Formula & System & Functional & Remark & Quadrupole coupling C_Q of ¹⁷O [MHz] & Field-gradient asymmetry η \\
\hline
InGaZnO4 (amorphous, quench rate = 270 K/ps) & O atom (bonded to 1 In, 1 Ga and 2 Zn; 3.17 Å from the defect) at an O vacancy (charge +2; the missing O was bonded to 2 In and 1 Zn; nearest metals Zn at 2.0 Å, In at 2.5 Å, In at 2.6 Å, Zn at 2.8 Å and Zn at 3.0 Å) & r2SCAN meta-GGA & such values missed their lab check; a learned potential made the glass; includes a lasting rearrangement of the glass; the sign means little, as η is near 1 & -2.26 & 0.92 \\